First-principles data

Task: estimate the DFT (PBEsol) result for Sr3Pt4Ge2 (space group C2/m) (remark: without LO-TO splitting).
Answer: maximum zone-center phonon frequency (no LO-TO splitting) 237 cm^-1

Task: estimate the PET-OMat-S (machine-learned potential) result for SnBiSe3 (space group P2_1/m) (remark: without LO-TO splitting).
Answer: maximum zone-center phonon frequency (no LO-TO splitting) 188 cm^-1

Q: What does SevenNet-l3i5 (machine-learned potential) give for CoAu5 (space group P4/mmm) (remark: without LO-TO splitting)?
A: The maximum zone-center phonon frequency (no LO-TO splitting) is 185 cm^-1.

Q: What does DFT (PBEsol) give for Zr4AsN2S (space group P-6m2) (remark: without LO-TO splitting)?
A: The maximum zone-center phonon frequency (no LO-TO splitting) is 512 cm^-1.